First-principles data

We ran SCAN on BiAl2ScO6 (R3) and found that its formation energy is -2.92 eV/atom.
When Hf3Ge3N4O6 (Amm2) is calculated with MACE-MPA-0+D3(BJ) (machine-learned potential), the formation energy is -1.84 eV/atom.
We ran LDA on a sheet of Ta3CrSe8 and found that its formation energy is -0.67 eV/atom.
When La3Sc (Imm2) is calculated with PBEsol, the formation energy is 0.07 eV/atom.
We ran PBEsol on Ir3Li (Imm2) and found that its formation energy is -0.12 eV/atom.
We ran LDA on a 2D sheet of ordered W0.5Mo0.5Te2 (Cm) (1L) (remark: doubtful: it includes the strain energy of another functional's geometry) and found that its formation energy is -0.15 eV/atom.
We ran r2SCAN on ordered Ga0.75Al0.25As0.5P0.5 (Cm) and found that its formation energy is -0.54 eV/atom.
When InGaNSb (P3m1) is calculated with PBEsol, the formation energy is 0.10 eV/atom.
We ran PBEsol on Sr6Ca3La5 (Pm) and found that its formation energy is 0.13 eV/atom.
We ran PBE+D3 on ordered SnSe0.25S1.75 (P3m1) and found that its formation energy is -0.42 eV/atom.
We ran MACE-MPA-0 (machine-learned potential) on Ta6CN5 (Amm2) and found that its formation energy is -0.89 eV/atom.
We ran PBEsol+D3(BJ) on In2Ga3As3Sb2 (R3m) (remark: doubtful: it includes the strain energy of another functional's geometry) and found that its formation energy is -0.08 eV/atom.